Computed values

Te<sub>2</sub>O<sub>2</sub>SeS [Pm, No. 6] was studied in SCAN0 (remark: doubtful: it includes the strain energy of another functional's geometry), where its TeOSe–TeOS mixing energy (P21/m endmembers as reference) equals 2.735 meV/atom.
Te<sub>4</sub>O<sub>4</sub>Se<sub>3</sub>S [Cm, No. 8] was studied in rev-vdW-DF2 (remark: doubtful: it relaxed to a cell whose proportions differ from the given one's by over 8%), where its TeOSe–TeOS mixing energy (P21/m endmembers as reference) equals 1.345 meV/atom.